DFT results

r2SCAN gives the (101) surface plane of In2TeS4 (space group No. 87) a surface energy of 0.34 J/m².
r2SCAN predicts that the (02-1) surface of Mo11OsSi24 (space group P1) has a surface energy of 1.78 J/m².
r2SCAN+rVV10 gives the (01-1) surface of Au3Sb(NO2)4(NO3)16 (space group P-1) (remark: may be polar) a surface energy of 0.37 J/m².
r2SCAN+rVV10 gives the (2-10) surface plane of Cu2BiKS3 (space group No. 2) a surface energy of 0.45 J/m².
r2SCAN predicts that the (001) surface of La3Rh4P4 (space group Immm) has a surface energy of 1.23 J/m².
r2SCAN gives the (021) surface plane of SnBeAsP (space group No. 9) a surface energy of 0.94 J/m².
r2SCAN gives the (0001) surface plane of Ni3Ti2Ge (space group No. 194) a surface energy of 1.91 J/m².
r2SCAN gives the (151) surface plane of Sc5Te2 (space group No. 63) a surface energy of 0.90 J/m².
r2SCAN predicts that the (51-1) surface plane of Cu5Pd2 (space group No. 15) has a surface energy of 1.61 J/m².
r2SCAN predicts that the (103) surface plane of Al5Ni2Ca (space group No. 71) (no spin) has a surface energy of 1.35 J/m².
r2SCAN gives the (011) surface plane of Ru3NbTa2 (space group No. 51) a surface energy of 2.55 J/m².
r2SCAN predicts that the (21-30) surface plane of SnPt2Y (space group No. 194) has a surface energy of 1.41 J/m².
r2SCAN gives the (310) surface of Pd6Si (space group Cmcm) a surface energy of 1.53 J/m².
r2SCAN+rVV10 gives the (100) surface plane of TiCd3Hg8Te12 (space group No. 1) a surface energy of 0.32 J/m².
r2SCAN+rVV10 gives the (101) surface plane of Nb2Ni4O9 (space group No. 60) a surface energy of 1.60 J/m².
r2SCAN predicts that the (001) surface of Y4N3 (space group C2/m) has a surface energy of 1.31 J/m².
r2SCAN gives the (110) surface plane of farringtonite Mg3P2O8 (space group No. 14) a surface energy of 0.76 J/m².
r2SCAN gives the (010) surface plane of PbB4O7 (space group No. 31) a surface energy of 0.79 J/m².
r2SCAN predicts that the (010) surface plane of Mn4BaNaAs4 (space group No. 65) has a surface energy of 0.46 J/m².
r2SCAN predicts that the (10-1) surface plane of Zr2MgN3 (space group No. 12) has a surface energy of 1.38 J/m².
r2SCAN+rVV10 predicts that the (100) surface plane of ordered Sn0.5Ge0.5S2 (space group No. 82) has a surface energy of 0.54 J/m².
r2SCAN gives the (10-2) surface plane of Ta3Zr2Ge4 (space group No. 14) a surface energy of 1.94 J/m².
r2SCAN+rVV10 predicts that the (102) surface plane of SO2 (space group No. 41) (remark: may be polar) has a surface energy of 0.34 J/m².
r2SCAN+rVV10 predicts that the (010) surface plane of Cd12CoAs23 (space group No. 1) has a surface energy of 0.62 J/m².
r2SCAN+rVV10 gives the (001) surface of KRu2Sb2 (space group I4/mmm) a surface energy of 0.47 J/m².
r2SCAN predicts that the (114) surface of NbPd2Pt (space group I4/mmm) has a surface energy of 2.13 J/m².
r2SCAN predicts that the (100) surface plane of Sn2Zn2As3P (space group No. 5) has a surface energy of 0.74 J/m².
r2SCAN gives the (001) surface of BiPd2Te3 (space group P21) a surface energy of 0.32 J/m².
r2SCAN predicts that the (10-10) surface plane of ReTiB (space group No. 189) has a surface energy of 2.75 J/m².
r2SCAN predicts that the (10-12) surface plane of Cd7CaO8 (space group No. 187) has a surface energy of 0.89 J/m².
r2SCAN predicts that the (10-11) surface plane of Bi2Mg2Sr (space group No. 164) has a surface energy of 0.40 J/m².
r2SCAN+rVV10 gives the (103) surface plane of ordered Cs0.75Na0.25Te (space group No. 71) a surface energy of 0.26 J/m².